First-principles data

Q: What does DFT (PBEsol) give for cubic ordered RbCd0.5Zn0.5F3 in Fm-3m (remark: doubtful)?
A: The hole mass (harmonic mean over directions) is 1.036 m_e.

Q: What does GLLB-SC give for MgZn3Se4 in P-43m?
A: The hole mass (harmonic mean over directions) is 0.345 m_e.

Q: What does DFT (PBEsol) give for LuInGa2N4 in I-4?
A: The hole mass (harmonic mean over directions) is 1.522 m_e, the shear modulus (Hill average) is 57.80 GPa, the Young's modulus (Hill average) is 154.3 GPa, the elastic constant C11 is 211.1 GPa and the elastic constant C12 is 129.6 GPa.

Task: estimate the r²SCAN+D3(BJ)-ATM result for orthorhombic CdCs2S2 in Ibam (remark: doubtful).
Answer: hole mass (harmonic mean over directions) 2.034 m_e

Task: estimate the SG4 result for monoclinic PbGe3Se2Te2 in Cm (remark: doubtful: the gap is so narrow that the bands may be inverted).
Answer: hole mass (harmonic mean over directions) 0.068 m_e

Task: estimate the optB88-vdW result for rhombohedral HfZnF6 in R-3 (remark: doubtful).
Answer: hole mass (harmonic mean over directions) 2.761 m_e

Q: What does DFT (r2SCAN) give for rhombohedral ZnNaTeH in R-3m?
A: The hole mass (harmonic mean over directions) is 1.042 m_e.

Task: estimate the DFT (r2SCAN) result for BaIn2Se4 in I422.
Answer: hole mass (harmonic mean over directions) 0.949 m_e and highest zone-centre vibration of the computed cell 240.9 cm⁻¹